clean Ge(001) 2×1, reaction Si3H8(g) → SiH(SiH3)2* + H* (dissociative adsorption; SiH(SiH3)2 goes to the Sn atom and H to the Ge atom) at neighbouring atoms of two dimers in one row (bare Ge and bare Sn), slab model with a 2.56 nm² lateral cell; r2SCAN+rVV10 (remark: this method missed its lab check on barriers; a state with two lone dangling bonds may have a lower, spin-polarized form); activation barrier (from the adsorbed state) 0.71 eV; transition-state energy (relative to the separated reactants) -0.02 eV; reverse barrier 1.48 eV; overall barrier (largest rise from any state to a later one) 0.71 eV
o-HfO₂ (Pca2₁, polar) with 1.56% of O sites vacant and uncompensated, (001) film, 0% biaxial, Hf₃₂O₆₃ cell, coherent reversal (tetragonal pathway); r2SCAN+rVV10 (remark: not checked against measurements); switching barrier 85.9 meV per formula unit; energy of the reversed state relative to the start, with the dopants left in place 0.0 meV per formula unit; spontaneous polarization (half the charge switched along c) 54.6 μC/cm²
amorphous In-Zn oxide (In:Zn = 5:1), O atom (bonded to 3 In and 1 Zn; 3.56 Å from the defect) at two interstitial H from a split H2 (charge 0; as one H on metal and a hydroxyl; the metals nearest to either H are In at 1.8 Å, Zn at 2.3 Å, Zn at 2.4 Å, In at 2.8 Å and In at 2.8 Å); DFT (r2SCAN) (remark: such values missed their lab check; a learned potential made the glass); quadrupole coupling C_Q of ¹⁷O 1.37 MHz; field-gradient asymmetry η 0.58
amorphous In-Ga-Zn-O (In:Ga:Zn = 1:1:4), O atom (bonded to 1 Ga and 3 Zn; 3.90 Å from the defect) at an O vacancy with one H 3.0 Å away (charge -1; as H on metal; the missing O was bonded to 1 In and 2 Zn; the metals nearest to the vacant site are In at 1.5 Å, Zn at 1.7 Å, Zn at 2.6 Å, Ga at 3.1 Å and Zn at 3.1 Å); DFT (r2SCAN) (remark: not checked against measurements; a learned potential made the glass; metals trap two of the electrons, and in HSE06 such forms are almost never as stable as charge +1; without the cell's charged background, about 0.2 eV higher per unit of positive charge; with the core hole its sign may differ); initial-state O 1s binding-energy shift (relative to its element's mean in the defect-free film) 0.15 eV; initial-state O 1s binding-energy shift (relative to the same atom without the defect) -0.12 eV